According to transition-state theory on r2SCAN+rVV10, the reaction Ru(EtCp)2 → Ru(EtCp)* + EtCp* (Ru(EtCp)2 = bis(ethylcyclopentadienyl)ruthenium) on Co (0001), bare (at a gas pressure of 10 Pa, in a 0.84 nm² simulation cell) (remark: this method missed its lab check on sticking probabilities; a higher saddle may lie on the way; a lower, reacted state exists; crowded by its periodic images; the product can fall back, so it assumes a further step that takes 1 s) has a log10 of the net rate per site in s⁻¹, ignoring competing reactions (150 °C) of 4.1, a log10 of the net rate per site in s⁻¹, ignoring competing reactions (250 °C) of 4.1, a log10 of the net rate per site in s⁻¹, ignoring competing reactions (350 °C) of 3.6 and a log10 of the net rate per site in s⁻¹, ignoring competing reactions (450 °C) of 1.6.

At the rev-vdW-DF2//r2SCAN+rVV10 level, the reaction 1/2 Cl2(g) → Cl(surface) on Cl/Ru(0001) with 7.9 Cl atoms nm⁻² adsorbed on the originally clean surface (A = 0.76 nm² per surface cell) (remark: r2SCAN+rVV10 missed its lab check) shows a mean reaction energy (from zero up to this coverage) of -2.23 eV and a mean reaction energy (from 5.3 per nm² up to this coverage) of -1.54 eV.

According to ωB97M-V//ωB97X-D3(BJ), the gas-phase dissociative electron attachment e⁻ + Ir(MeCp) → Ir + MeCp⁻ (remark: not checked against measurements; includes a large, rough spin-orbit shift) has a thermochemical threshold energy at 0 K of 1.22 eV.

According to DFT (r2SCAN), vacancy-compensated Zn-doped wurtzite Al0.67Sc0.33N (Zn on 18.8% of cation sites, vacancies on 6.25% of N sites) (zero stress, single Al23Sc16Zn9N45 SQS, homogeneous polarization switching via the nonpolar h-BN-like phase) (remark: not checked against measurements) has a switching barrier of 49.5 meV per formula unit and an energy of the reversed state relative to the start, with the dopants left in place of 3.9 meV per formula unit.

At the rev-vdW-DF2 level, AlH3 adsorbed on Al-terminated RuAl(100) shows a shortest bond from adsorbate Al to surface Al of 2.59 Å, a shortest bond from adsorbate Al to surface Ru of 2.62 Å, a shortest bond from adsorbate H to surface Al of 1.78 Å and a longest Al-H bond length within the adsorbate of 1.74 Å.

At the RPBE level, the bcc Mo Σ3(111)[1-10] symmetric tilt grain boundary with interstitial O (GB area per O atom 0.17 nm², pulled perpendicular to the GB at 0 K with Poisson contraction suppressed, GBs spaced 14 Å apart in a 30-site bicrystal of minimum transverse size 4.5 Å) (remark: not checked against measurements) shows a change in the ideal tensile strength from the clean boundary's of -48.5 %.

At the transition-state theory on r2SCAN+rVV10 level, the reaction [C2H3O2]* + MoO2Br2 → Br* + [C2H3O2]MoO2Br at a full inhibitor layer of acetic acid (bound by AcOH + OH* → C2H3O2* + H2O; 3.4 per nm²) on amorphous SiO2 with 4.1 OH per nm² (1.45 nm² cell, gas at 10 Pa) (remark: not checked against measurements; a higher saddle may lie on the way; an unconfirmed saddle; one patch of a glass that a learned potential made; the by-product is still bonded; the slab has a lower form; with estimated vibrations) shows a log10 of the net rate per site in s⁻¹, ignoring competing reactions (250 °C) of -9.5, a log10 of the net rate per site in s⁻¹, ignoring competing reactions (400 °C) of -7.6 and a log10 of the net rate per site in s⁻¹, ignoring competing reactions (550 °C) of -6.4.

At the r2SCAN with HSE06 band edges level, iron replacing hafnium in HZO (Cmmm) (remark: less sure for a partly filled d or f shell; the host's gap may be too narrow; this method missed its lab check) shows a transition level above valence band (-1/-2) of 3.37 eV and a transition level below conduction band (-1/-2) of 1.93 eV.